* Nb₅TiC₂As₂ (space group Amm2, #38): mBEEF (remark: doubtful: it includes the strain energy of another functional's geometry) energy of formation -0.73 eV per atom
* WTi₄ (space group P2₁/m, #11): DFT-HSE06 (remark: doubtful: it includes the strain energy of another functional's geometry) energy of formation 0.08 eV per atom
* Al₈RuFe₃Ni₄La₄ (space group I4̄2m, #121): DFT-PBEsol energy of formation -0.36 eV per atom
* SeO2 (space group P41212): MACE-MPA-0 (machine-learned potential) energy of formation -0.80 eV per atom [observed: SeO2 (tetragonal, P42/mbc): formation enthalpy -225.4 kJ/mol (298.15 K)]
* In₂Pd₈La (space group P1̄, #2): DFT-r2SCAN energy of formation -0.56 eV per atom
* SnGe₅ (space group P2₁/m, #11): r²SCAN+rVV10 (remark: doubtful: it includes the strain energy of another functional's geometry) energy of formation 0.04 eV per atom
* PdNb2Se6 (space group C2/m): DFT-r2SCAN (remark: doubtful: it includes the strain energy of another functional's geometry) energy of formation -0.81 eV per atom
* Y₂CaO₂ (space group I4/mmm, #139): r²SCAN+D3(BJ) energy of formation -2.54 eV per atom
* Ru₃Co₃Ge₂Si (space group P6̄2m, #189): DFT-r2SCAN energy of formation -0.12 eV per atom
* Sc₄MgC₂S (space group P6̄m2, #187): DFT-HSE06 (remark: doubtful: it includes the strain energy of another functional's geometry) energy of formation -0.99 eV per atom
* MnSn₂Te₄ (space group C2/m, #12): DFT-r2SCAN (remark: doubtful: it includes the strain energy of another functional's geometry) energy of formation -0.25 eV per atom
* NiRb₂Cl₅ (space group I4mm, #107): DFT-r2SCAN energy of formation -1.55 eV per atom
* Y3IrAg2 (space group P-3m1): vdW-DF-C09 (remark: doubtful: it includes the strain energy of another functional's geometry) energy of formation -0.54 eV per atom
* CsPO₂H₂ (space group Pnma, #62): WC (remark: doubtful: it includes the strain energy of another functional's geometry) energy of formation -1.35 eV per atom
* Mo₂W₃Nb (space group Imma, #74): DFT-PBEsol energy of formation -0.07 eV per atom
* PtBr3 (space group C2/c): DFT-r2SCAN energy of formation -0.48 eV per atom [observed: PtBr3 (R-3): formation enthalpy -30.5 kcal/mol (298 K)]
* CuAg₄ (space group Pmmm, #47): DFT-PBEsol energy of formation 0.06 eV per atom
* CrInO₂ (space group R3̄m, #166): DFT-PBEsol energy of formation -1.54 eV per atom
* RuSc₆Se₂ (space group P6̄2m, #189): DFT-r2SCAN energy of formation -0.94 eV per atom
* WNiP₂ (space group P6₃/mmc, #194): DFT (LDA) (remark: doubtful: it includes the strain energy of another functional's geometry) energy of formation -0.57 eV per atom
* SnHfO₄ (space group I4₁/amd, #141): MACE-MPA-0+D3(BJ) (machine-learned potential) energy of formation -2.57 eV per atom
* VZrHf₅N₇ (space group R3m, #160): DFT-PBEsol (remark: not the ground state; doubtful) energy of formation -1.76 eV per atom
* Ga₂PdCaGe (space group I4mm, #107): vdW-DF3-opt1 energy of formation -0.62 eV per atom
* Pb2Sn2Te3S (space group P4/mmm): DFT-r2SCAN energy of formation -0.35 eV per atom